Simulation summary

Ca₂Ni₂Cu (Immm) | SevenNet-l3i5 (machine-learned potential) | formation energy per atom -0.16 eV per atom
C₁₂H₆Se₆ (C2/c) | optB86b-vdW (remark: doubtful) | hole effective mass (harmonic mean over directions) 3.684 m_e
Au₂CuAlTe₄ (Aem2), pressure: 1 GPa | r²SCAN | maximum distance from Cu to its first-shell neighbors 2.545 angstrom | relative volume change -1.631 %
W2SnS5Te (Cm) | r2SCAN+D3(BJ) | hole effective mass (harmonic mean over directions) 0.526 m_e
Hf₂SnS₃Se₃ (P3m1) | TASK | conduction-band effective mass 0.55 m_e
FePt₆Pd (Pmm2), in the unit cell of FeCo₆Pd | HSE06 | theoretical energy gap 0.00 eV
ScTi2As (Cmcm) | PBEsol | lowest optical-branch frequency at the BZ center (negative for an imaginary mode) 119.9 cm^-1
Al2BN2Sb (P3m1) | r2SCAN-L | DOS within ~0.4 eV of EF 0.117 states/eV per atom